the Cd(0001)/Al2O3(11−20) (corundum type) interface was studied in r²SCAN+rVV10 with HSE06 band edges, where its electron injection barrier equals 2.46 eV.

Within r²SCAN with hybrid band edges, an a-B0.7Al0.3O1.5/GaN stack (remark: a learned potential made the glass; this method failed a lab check: barrier for electrons) is found to have a CBO (B0.7Al0.3O1.5 − GaN) of 4.235 eV.